Simulation summary

| Formula | Case | Theory | Remark | ΔW_sep per solute atom (Rice-Wang), solute on the Rh fracture surface, negative for embrittlement [eV] | W_sep(segregated) − W_sep(clean), solute on the Rh free surface [J/m²] |
|---|---|---|---|---|---|
| interfacial W in the Rh(111)/N-TiN(111) coincidence interface (N-terminated TiN) | one solute per 1.00 nm² of interface, lattice-matched at 16:13 surface cells with a 13.9° twist, mismatch strain of -0.4% and -0.4% taken up by TiN | DFT (r2SCAN) | this method missed its lab check; an idealized interface, with no sites tried inside the TiN; the host has moments that may be an artifact | 0.02 | 0.00 |